compound & symmetry & system & theory & remark & result \\
\hline
alpha-quartz SiO2 & P3221 & F on O's site next to Hf on Si's site, charge 0, spin 1/2, about C1 symmetry, nucleus: Hf with 3 O at 1.91 to 1.92 Å and 1 F at 1.99 Å, part of the defect, 2.94 Å from the atom with the most spin & HSE06 hybrid DFT & this charge is never the stable one & Voronoi spin population of the atom 0.149 electrons; N$_{s}$↑ − N$_{s}$↓ in the atom's PAW sphere 0.004 electrons; PAW-sphere p spin population of the atom 0.010 electrons; atomic d spin population ρ$_{d}$ (PAW sphere) 0.046 electrons \\
Al$_{2}$SbAs & P$\bar{4}$m2 & tin at the arsenic position (SnAs), an ordered alloy & r2SCAN+rVV10 & - & Bader charge on Sn for defect charge state q = 0 -1.67 e; Bader charge on Sn for defect charge state q = -1 -1.99 e \\
bare rutile TiO$_{2}$(110) & - & reaction InMe3 → InMe2* + Me* (dissociative adsorption), 1.15 nm² cell & RPBE//r2SCAN+rVV10 & not checked against measurements; sensitive to the slab's thickness & adsorption energy before reaction (negative if bound) 0.37 eV; reaction energy relative to the separated reactants 0.09 eV; reaction energy ΔE, separated reactants → product, at the most favorable site found -0.11 eV \\
decomposition of adsorbed MoOBr to adsorbed MoBr and adsorbed O on silicon-terminated Mo$_{3}$Si(110) with 17.7 preadsorbed silicon atoms per square nanometer & - & 1.35 nm² cell & RPBE//rev-vdW-DF2 & this method puts whole depositions too far uphill; the surface itself rearranges; an adsorbed state may be short-lived; the search may have missed a lower arrangement of the layer & reaction energy for separately adsorbed reactants and products -0.75 eV \\
initially bare rutile SnO2(110), after adsorbing 1.6 HF per nm² & - & 1.29 nm² cell & r2SCAN+rVV10 & from a provisional projection; sensitive to the slab's thickness & mean ICOHP per F–Sn bond, added F with 1 Sn neighbours -5.38 eV; ICOBI-derived mean bond order of F–Sn bonds formed by added F having 1 Sn in the first coordination shell 0.51 \\
a-InGaZnO (In:Ga:Zn = 4:2:3) & - & O atom (bonded to 3 In and 1 Zn; 3.70 Å from the defect) at an O vacancy with one H 2.7 Å away (charge -1; as H on metal; the missing O was bonded to 1 In, 1 Ga and 1 Zn; the metals nearest to the vacant site are Zn at 1.8 Å, In at 1.8 Å, In at 2.8 Å, In at 2.9 Å and Ga at 3.1 Å) & r2SCAN meta-GGA & such values missed their lab check; a learned potential made the glass; metals trap two of the electrons, and in HSE06 such forms are almost never as stable as charge +1 & ¹⁷O quadrupolar coupling constant C_Q 2.14 MHz; quadrupolar asymmetry parameter η$_{Q}$ 0.69 \\
hydroxylated alpha-Al$_{2}$O$_{3}$ (0001) surface with 15.3 bridging OH groups per square nanometre & - & reaction O-H* + VOCl3 → O-VOCl2* + HCl (first ligand exchange), 1.37 nm² cell & rev-vdW-DF2//r2SCAN+rVV10 & r2SCAN+rVV10 missed its lab check on barriers; a higher saddle may lie on the way; the saddle covers only a later part of the step & activation energy relative to the initial point of the path 0.29 eV; E$_{TS}$ − E(separated reactants) -0.58 eV \\
an α-In2Se3-type monolayer of GaInS2Se (S-Ga-Se-In-S from the bottom) & - & the polar form is the one with its fourfold metal below, uniform polarization reversal at fixed lattice, starting with the fourfold metal below and sixfold above, s is the path length over all atoms & r2SCAN+rVV10 & not checked against measurements & z of the middle anion minus the mean metal z at s = 0.34 Å 0.27 angstrom; z of the middle anion minus the mean metal z at s = 0.68 Å 0.24 angstrom; z of the middle anion minus the mean metal z at s = 1.02 Å 0.19 angstrom; z of the middle anion minus the mean metal z at s = 1.36 Å 0.13 angstrom; z of the middle anion minus the mean metal z at s = 1.71 Å 0.06 angstrom; z of the middle anion minus the mean metal z at s = 2.04 Å -0.01 angstrom \\